WC predicts that neutral antisite titanium on the hafnium sublattice in HfTiVN3 (P3m1, No. 156) (supercell size: 24 atoms) has a density of states within about 0.4 eV of the Fermi level of 0.469 states/eV per atom.
rVV10 gives an ultrathin sheet of CdCl2-type CoCl2 (layer count 3) a largest spin moment on one atom of 2.507 μB.
DFT (PBE) predicts that Au2P3TeI2 (Pm, No. 6) (remark: doubtful: the cell and its end members may not have kept one structure) has an energy of mixing from AuTe2I and AuP2I in the Pmma structure of 21.48 meV/atom.
DFT (PBEsol) predicts that a (0001)-oriented hcp Ge surface (P6_3/mmc, No. 194) (slab thickness = 7.5 Å) (remark: doubtful) has a density of states within about 0.2 eV of the Fermi level of 0.651 states/eV per atom.
DFT (PBEsol) predicts that a neutral sulfur vacancy in Mg4SSe3 (Pm, No. 6) (supercell size: 32 atoms) has a mean outward shift of the defect site's first shell of neighbours of -0.203 Å and a largest shift of a host atom of 0.325 Å.
DFT (PBEsol) predicts that the (11-20) surface of Si9C (R3m) (5.5 Å film) has a density of states within about 0.2 eV of the Fermi level of 0.328 states/eV per atom.
DFT (PBE) gives Al8PAs7 (Cm, No. 8) a volume of 23.2 Å³/atom.
DFT (PBEsol) predicts that neutral interstitial oxygen in Mn3PtNi2Sb3 (P3m1, No. 156) (36-atom cell, chemical potentials of the pure elements) has a formation energy of -0.11 eV.
DFT (PBE) gives t-Te (+1.2% biaxial strain in the (0001) plane) a theoretical gap between filled and empty levels of 0.081 eV.
DFT (PBEsol) gives ZrSi2N4 (Imma) a formation energy of -0.95 eV/atom.
DFT-LDA predicts that a (10-10)-oriented wurtzite MgTe surface (slab thickness = 4.0 Å) has a theoretical band gap of 2.83 eV. Experimentally, bulk MgTe (β, wurtzite, P63mc) has a band gap of 3.49 eV (direct).
DFT (PBEsol) predicts that a neutral Li-on-Mg antisite in half-Heusler LiMgBi (F-43m) (24-atom cell, from the pure elements) has a formation energy of 0.21 eV.